Simulation summary

Within HSE06, Ti in an interstitial position (Ti_i) in triclinic Ge4SeS3 in #2 (chemically ordered alloy) (remark: a lower state may be missing; less sure for a partly filled d or f shell; a charge may not be stable; this method missed its lab check) is found to have a (−/2−) thermodynamic transition level above the valence band edge of 1.48 eV and a (−/2−) thermodynamic transition level below the conduction band edge of 0.16 eV.
Within r2SCAN+rVV10 on rescaled r2SCAN geometries, C at a vacancy trap site in cubic W (tungsten) in #223 (preferred of the inequivalent W sites, C surrounded by 6 W, including vacancy formation, C from CH4 with evolution of H2) (remark: not checked against measurements) is found to have a heat of solution without zero-point correction of 5.18 eV and an E_sol incl. r2SCAN ZPE of 4.58 eV.
Within r2SCAN, the (100) surface of FeAl in Pm-3m (17.0 Å slab, cut between atomic planes 1.42 Å apart, with Fe outermost on one side and Al on the other, reconstructed in a cell of 5.68 × 5.68 Å, on the side cut with Al outermost, for the Fe atom 1.21 Å below the outermost atom) (remark: a lower, probably false magnetic state was set aside) is found to have a QTAIM atomic charge of -2.47 e and a minimum Fe-Al distance of 2.345 Å.
Within r2SCAN+rVV10, a 5-atom Nb cluster on H-terminated Ru(0001), H in fcc sites at full monolayer coverage (lowest-energy isomer identified, without surface reaction) (remark: this method missed its lab check; a larger cell may hold a lower, longer shape; rests on an intact structure that is metastable against reacting with the surface) is found to have an Eb = [n E_adatom/slab − E_cluster/slab − (n − 1) E_slab]/n of 0.16 eV, an E_(N−1) + E1 − EN (adsorbed clusters and isolated adatom) of 0.41 eV, a ΔE per atom relative to bulk metal of 1.39 eV, an average binding energy per atom of the supported cluster, free-atom reference (positive = bound) of 5.37 eV and an energy cost of dividing into two surface-bound clusters with 3 and 2 atoms of 1.37 eV.
the reaction SiCl3F* → SiCl3* + F* on Si/Ti-terminated C54-TiSi2(131) (axes a < b < c) was studied in r2SCAN+rVV10//rev-vdW-DF2 (remark: not checked against measurements), where its energy change of the surface reaction, each species adsorbed on its own equals -1.89 eV.
A Zn atom (bonded to 4 O; to 5 O without the defect; 2.72 Å from the defect) at an O vacancy with one H 3.5 Å away (charge -1; as H on metal; the missing O was bonded to 1 In and 3 Zn; the metals nearest to the vacant site are In at 1.6 Å, Zn at 1.9 Å, Zn at 2.6 Å, Zn at 2.6 Å and Zn at 3.0 Å) in amorphous indium-zinc oxide (1:5 In:Zn) was studied in LAK on r2SCAN geometries (remark: such values missed their lab check; a learned potential made the glass; metals trap two of the electrons, and in HSE06 such forms are almost never as stable as charge +1; includes a lasting rearrangement of the glass), where its ⁶⁷Zn NMR quadrupolar coupling parameter C_Q equals -21.5 MHz.
Within r2SCAN, an extra Ar atom in amorphous TiSi (in one cell, at the highest saddle of the easiest endless path, with nearby atoms Ti 2.28, Ti 2.30, Ti 2.79 Å away, without zero-point energy) (remark: not checked against measurements; for H in metallic glasses such barriers are mostly above the measured ones; a learned potential made the glass) is found to have an activation energy for permeation per atom, referenced to gaseous Ar of 7.36 eV.
Within r2SCAN+rVV10//rev-vdW-DF2, the reaction Rh(CH2CHCH2)(CO)2* → Rh(CO)2* + CH2CHCH2* on Al/Rh-terminated RhAl(110) precovered with 4.0 C2H5 per nm² (cell cross-section 1.01 nm^2) (remark: the same calculation in rev-vdW-DF2 missed its lab check on clean surfaces' barriers; the layer rearranges into a higher form than its reference, and a lower one may exist; DFT didn't follow the whole path) is found to have an intrinsic activation energy of the surface step, from the adsorbed reactant of 1.37 eV.
An Al substitutional on La adjacent to an Al substitutional on La (Al_La–Al_La) in hexagonal lanthanum oxide in #164 (charge state 0) was studied in r2SCAN (remark: such values missed their lab check), where its mean initial-state O 1s binding energy shift of 2 atoms at 1.3 Å from the defect centre, relative to the pristine crystal equals 0.57 eV, its mean initial-state O 1s binding energy shift of 4 atoms at 2.7 Å from the defect centre, relative to the pristine crystal equals 0.24 eV, its mean O 1s BE shift vs. defect-free bulk in the initial-state approximation (2 atoms 3.9 Å from the defect centre, lower-valued of 2 groups at this distance) equals -0.30 eV, its initial-state O 1s core-level shift (CLS, binding-energy scale) from pristine bulk for one atom in the shell 3.9 Å from the defect center, higher in value of the shell's 2 site classes equals -0.24 eV and its mean initial-state O 1s binding energy shift of 2 atoms at 4.9 Å from the defect centre, relative to the pristine crystal equals -0.30 eV.
Within LDA, a perovskite BaTiO3 supercell of 8 formula units with 1 Ti replaced by Mg and another 2 by Nb (lowest-energy configuration found, relaxed at zero stress, space group Cm, pseudocubic axes a ≤ b ≤ c, single domain, clamped, 0 K) (remark: the same calculation in r2SCAN+rVV10 missed its lab check; the cell is polar, so this may be a frozen ferroelectric's response) is found to have an effective dielectric constant along the c axis over a ±1 MV/cm field range of 82.2, a P(1 MV/cm) − P(0) along c in the stiffer sense of 6.21 μC cm⁻², a stored energy density U for a 1 MV/cm field in the less polarizable sense of the c axis of 2.88 J/cm³, an induced dipole moment per unit volume at 1 MV/cm along +c or −c, whichever is dielectrically softer of 8.17 μC cm⁻² and an ESD at 1 MV/cm (along c, softer polarity) of 4.02 J/cm³.
Within PBEsol, substitutional Hf (Ag site) at the 1/2⟨110⟩ dislocation of edge character in cubic Ag (silver) in #225 (slip vector 1/2⟨110⟩ on (111), line sense along ⟨112⟩, one defect per 9.9 Å of dislocation length) (remark: the same calculation in r2SCAN missed its lab check) is found to have a dislocation binding energy Eb (Eb > 0 means attraction) of 0.06 eV.
Within RPBE, C in an interstitial position adjacent to a vacant Ni site (C_i–Va_Ni) in cubic Ni3Si (trinickel silicide) in #221 (remark: not checked against measurements) is found to have a formation energy above that of the most favorable C site, at the Ni-rich extreme where the formation energy of a native defect falls to zero of 1.19 eV, a formation energy above that of the most favorable C site, at the Si-rich extreme where the formation energy of a native defect falls to zero of 0.65 eV and an E_f − E_f,min for C sites at mid-range chemical potentials of 0.92 eV.